DFT results

When ScHfIr2 in Immm is calculated with SG4, the volume is 17 Å³ per atom. When the point defect Ga_Pb (site 4 of 4) in Pb4S3Se3Sn2 in P1, no. 1 (1 out of 8) is calculated with DFT (PBEsol), the lattice constant a is 4.138 Å, the lattice constant b is 7.238 Å, the lattice constant c is 11.11 Å, the mean distance from the doped site to its 6 nearest neighbours is 2.885 Å and the change in volume per atom is -2.751 %. When the (11-20) surface of LaTlSeTe in R3m (4.5 Å film) is calculated with HSE06 hybrid DFT, the surface energy is 0.4 J/m². We ran r²SCAN+D3(BJ)-ATM on the point defect W_Ti in AuH3Ti3 in Pm-3n, no. 223 (1 out of 12) and found that its density of states within about 0.4 eV of the Fermi level is 0.511 states/eV per atom. When Ba4In2TeSe7 in P1 is calculated with r2SCAN meta-GGA, the density of states within about 0.4 eV of the Fermi level is 0.073 states/eV per atom. We ran HSE06 hybrid DFT on Hf5Pd3(110) in P4/mmm, no. 123 (4.6 Å thick) and found that its theoretical band gap is 0.0 eV. We ran TASK on Ba4Bi2S(110) in C2/m, no. 12 (8.9 Å thick) and found that its ionization potential is 2.6 eV. We ran DFT (PBEsol) on the (110) surface of CaPtZn3 in Cmcm (20.5 Å film) and found that its density of states within about 0.2 eV of the Fermi level is 0.399 states/eV per atom. We ran r2SCAN meta-GGA on GdPdTl(10-10) in P-62m, no. 189 (6.7 Å thick) and found that its work function is 3.4 eV. When a two-dimensional (2D) nanosheet of SiC (silicon carbide) in R3m, no. 160 (number of layers: 1) is calculated with rVV10, the hole mass (harmonic mean over directions) is 0.493 m_e. When Ba3NiO9Ru2 in P-3m1, no. 164 is calculated with r²SCAN+rVV10 (remark: not the ground state), the largest spin moment on one atom is 1.731 μB. When AlInPSb(11-20) in R3m, no. 160 (6.3 Å thick) is calculated with HSEsol+SOC, the theoretical band gap is 0.8 eV.